{"compound": "V8Ga4BC3", "space_group": "R3m", "system": "+0.8% biaxial strain in the (0001) plane", "method": "DFT-PBEsol", "mean density of states in a window of roughly ±0.4 eV centred on EF [states/eV per atom]": 0.536, "strain-induced change in total energy [meV per atom]": 1.418, "mean in-plane stress σ∥ (positive = tensile) [GPa]": 2.669}
{"compound": "Sr2LuNbO6", "space_group": "C2/m", "method": "WC", "remark": "doubtful", "hole conductivity effective mass (directional harmonic mean) [mₑ]": 0.853}
{"compound": "Rb2SnBr2I2", "space_group": "I4/mmm", "system": "on the lattice of Rb2GeBr2I2", "method": "DFT-PBEsol", "elastic constant C13 [GPa]": 9.28, "elastic constant C33 [GPa]": 37.62, "elastic constant C44 [GPa]": 0.79, "Voigt-Reuss-Hill Poisson ratio ν_VRH": 0.383}
{"compound": "SrTeWO6", "space_group": "P3", "method": "DFT (r2SCAN)", "modulus of rigidity (Hill average) [GPa]": 26.22, "Young's modulus (Voigt–Reuss–Hill average) [GPa]": 67.79, "elastic constant C11 [GPa]": 131.2, "elastic constant C12 [GPa]": 79.87, "elastic constant C13 [GPa]": 28.80}
{"compound": "PdCl2", "space_group": "Pa-3", "method": "hybrid DFT (HSE06)", "mean density of states in a window of roughly ±0.4 eV centred on EF [states/eV per atom]": 0.515}
{"compound": "Sc4AlC2Pb", "space_group": "P-6m2", "method": "DFT-PBEsol", "mean density of states in a window of roughly ±0.2 eV centred on EF [states/eV per atom]": 0.473, "modulus of rigidity (Hill average) [GPa]": 62.62, "Young's modulus (Voigt–Reuss–Hill average) [GPa]": 153.7, "elastic constant C11 [GPa]": 194.5, "elastic constant C12 [GPa]": 59.57, "elastic constant C13 [GPa]": 38.50}
{"compound": "ScRhAuSn", "space_group": "I-4m2", "method": "DFT-PBEsol", "mean density of states in a window of roughly ±0.2 eV centred on EF [states/eV per atom]": 0.600, "average Fermi velocity [10⁵ m/s]": 3.470}
{"compound": "ZrSi5N8", "space_group": "F-43m", "method": "DFT-PBEsol", "volume [Å³/atom]": 9.2}
{"compound": "C3H20N4Se10", "space_group": "Fmm2", "system": "constrained to the C3H20N4S10 lattice", "method": "HSE06+D3", "theoretical smallest direct gap [eV]": 1.904}
{"compound": "Zr2VAl3", "space_group": "R-3m", "system": "ferromagnetic (0001) planes stacked antiferromagnetically", "method": "r2SCAN+SOC", "remark": "doubtful: it includes the strain energy of another functional's geometry", "energy relative to the ferromagnetically initialized configuration [meV per V atom]": -340.8}
{"compound": "Pd5SnGe", "space_group": "P4/mmm", "method": "SCAN", "mean density of states in a window of roughly ±0.2 eV centred on EF [states/eV per atom]": 0.163}
{"compound": "BaHSeI", "space_group": "P6_3mc", "method": "PBEsol+D3(BJ)", "remark": "doubtful: it includes the strain energy of another functional's geometry", "formation enthalpy [eV per atom]": -1.30}
{"compound": "C16H12N2O8PtS4", "space_group": "P-1", "system": "pressure: 2 GPa", "method": "HISS+SOC", "theoretical smallest direct gap [eV]": 2.407}
{"compound": "KCNO", "space_group": "Pbcm", "method": "r2SCAN+rVV10", "remark": "doubtful: it includes the strain energy of another functional's geometry", "formation enthalpy [eV per atom]": -1.14}
{"compound": "Rb2HgF6", "space_group": "Fm-3m", "system": "constrained to the Cs2HgF6 lattice", "method": "DFT-PBEsol", "optical reflectance for 589 nm light [%]": 3.416, "index of refraction at 589 nm": 1.416, "extinction coefficient at 589 nm": 0.164, "index of refraction at 193 nm": 1.584, "extinction coefficient at 193 nm": 0.201}
{"compound": "chalcopyrite ZnGeP2", "system": "uniaxial strain ε = +3% along [110]", "method": "hybrid DFT (HSE06)", "average lateral strain [%]": -0.687}